Si_Ti in a stack of (010)-oriented m-HfO2 between (001)-oriented TiN electrodes with an O excess of 3.7 nm⁻², electrode surface layer at interface 1, local coordination 5×N + 1×O, areal concentration 9.4×10¹³ cm⁻² | LAK (remark: one site in one model; only its sign was checked against measurements) | electron injection barrier shift (positive = EWF increase): -0.08 eV
interstitial B in a stack of orthorhombic Hf0.5Zr0.5O2 between TiN(111) electrodes with 5.6 more O per nm², N = 6.3×10¹³ cm⁻², 1.6 Å from the electrode's outermost plane at interface 1 | r²SCAN (remark: one site in one model; the defect moves or rebonds away from this site; another form of the defect shifts it differently; the oxide holds a little charge at the Fermi level; only its sign was checked against measurements) | electron injection barrier shift (positive = EWF increase): 0.13 eV